Formula & Case & Theory & Remark & Result \\
\hline
indium gallium oxide (amorphous, 1 In per 5 Ga) & Ga atom (with a share of the trapped electrons; neighbours O at 1.85, 1.91 and 1.98 Å; nearest metal Ga at 2.44 Å; 4.99 Å from the defect) at interstitial H (charge -1; as a hydroxyl; nearest metals Ga at 2.6 Å, Ga at 2.6 Å, Ga at 2.7 Å, Ga at 2.8 Å and Ga at 3.0 Å) & LAK on r2SCAN geometries & such values missed their lab check; a learned potential made the glass; metals trap two of the electrons, and in HSE06 such forms are almost never as stable as charge +1; includes a lasting rearrangement of the glass & ⁷¹Ga QCC (C_Q) -31.5 MHz; electric field gradient asymmetry parameter 0.64 \\
gallium zinc oxide (amorphous, 1 Ga per 1 Zn) & Ga atom (with a share of the trapped electrons; neighbours O at 1.84, 1.97 and 1.98 Å; nearest metal Zn at 2.65 Å; 1.62 Å from the defect) at an O vacancy (charge 0; the missing O was bonded to 1 Ga and 3 Zn; nearest metals Zn at 1.6 Å, Ga at 1.6 Å, Zn at 1.8 Å, Ga at 3.0 Å and Zn at 3.0 Å) & r2SCAN & such values missed their lab check; a learned potential made the glass & ⁷¹Ga QCC (C_Q) -23.3 MHz; electric field gradient asymmetry parameter 0.58 \\
indium gallium oxide (amorphous, 1 In per 2 Ga) & Ga atom (bonded to 4 O; 3.10 Å from the defect) at interstitial H (charge +1; as a hydroxyl; nearest metals Ga at 2.5 Å, In at 2.6 Å, Ga at 2.6 Å, In at 2.7 Å and In at 2.9 Å) & LAK on r2SCAN geometries & such values missed their lab check; a learned potential made the glass & ⁷¹Ga QCC (C_Q) -22.1 MHz \\
gallium zinc oxide (amorphous, 5 Ga per 1 Zn) & Ga atom (bonded to 4 O; 3.02 Å from the defect) at interstitial H (charge +1; as a hydroxyl; nearest metals Ga at 2.3 Å, Zn at 2.4 Å, Zn at 2.8 Å, Ga at 3.0 Å and Ga at 3.3 Å) & HSE06 on r2SCAN geometries & such values missed their lab check; a learned potential made the glass & ⁷¹Ga QCC (C_Q) 25.5 MHz \\
gallium zinc oxide (amorphous, 2 Ga per 1 Zn) & Ga atom (bonded to 5 O; 3.97 Å from the defect) at an O vacancy (charge +2; the missing O was bonded to 2 Ga and 1 Zn; nearest metals Zn at 2.2 Å, Ga at 2.9 Å, Ga at 3.4 Å, Ga at 3.4 Å and Zn at 3.4 Å) & HSE06 on r2SCAN geometries & such values missed their lab check; a learned potential made the glass; includes a lasting rearrangement of the glass & ⁷¹Ga QCC (C_Q) 18.3 MHz \\
indium gallium oxide (amorphous, 2 In per 1 Ga) & Ga atom (bonded to 4 O; 3.93 Å from the defect) at interstitial H (charge +1; as a hydroxyl; nearest metals In at 2.3 Å, In at 2.5 Å, In at 2.8 Å, In at 2.8 Å and In at 2.8 Å) & r2SCAN & such values missed their lab check; a learned potential made the glass & ⁷¹Ga QCC (C_Q) 14.0 MHz; electric field gradient asymmetry parameter 0.39 \\
amorphous In-Ga-Zn oxide (In:Ga:Zn = 1:4:1) & Ga atom (bonded to 5 O; 2.40 Å from the defect) at interstitial H (charge +1; as a hydroxyl; nearest metals Ga at 2.4 Å, Ga at 2.4 Å, Ga at 2.7 Å, In at 3.1 Å and Ga at 3.1 Å) & r2SCAN & such values missed their lab check; a learned potential made the glass & ⁷¹Ga QCC (C_Q) 13.1 MHz; electric field gradient asymmetry parameter 0.14 \\
amorphous In-Ga-Zn oxide (In:Ga:Zn = 1:1:2) & Ga atom (neighbours O at 1.84, 1.85 and 1.88 Å; H at 1.52 Å; nearest metal In at 2.94 Å; 1.52 Å from the defect) at an O vacancy with one H 3.7 Å away (charge -1; as H on metal; the missing O was bonded to 2 Ga and 1 Zn; the metals nearest to the vacant site are Zn at 1.4 Å, In at 1.9 Å, Zn at 2.3 Å, Ga at 3.0 Å and Zn at 3.3 Å) & r2SCAN & such values missed their lab check; a learned potential made the glass; metals trap two of the electrons, and in HSE06 such forms are almost never as stable as charge +1 & ⁷¹Ga QCC (C_Q) -29.2 MHz; electric field gradient asymmetry parameter 0.77 \\